We ran DD-PBE0 on HSE06 geometries on interstitial Zr in diamond cubic Si (Fd-3m) (charge +1, spin 3/2, about Td symmetry, nucleus: Si with 4 Si at 2.32 to 2.47 Å and 1 Zr at 2.53 Å, 2.53 Å from the atom with the most spin, mean of 4 alike) and found that its Voronoi atomic spin population ρ is 0.076 electrons.
We ran HSE06 on the F-N pair (F_O–Nᵢ) in monoclinic HfO₂ (charge +1, spin 1/2, on the O site with 3 Hf at a mean 2.08 Å, about C1 symmetry, nucleus: Hf with 7 O at 2.07 to 2.29 Å and 1 N at 2.27 Å, 2.27 Å from the atom with the most spin) (remark: this charge is never the stable one) and found that its Voronoi atomic spin population ρ is -0.007 electrons and its integrated d spin density inside the atomic PAW sphere is -0.007 electrons.
When substitutional Fe on the Si site in 4H-SiC (P6₃mc) (4H polytype, charge +2, spin 1, on the hexagonal site of Si, about C3v symmetry, nucleus: Si with 4 C at 1.87 to 1.92 Å, 3.11 Å from the atom with the most spin, mean of 9 alike) is calculated with r2SCAN on HSE06 geometries (remark: may be spin-contaminated), the Voronoi atomic spin population ρ is 0.013 electrons.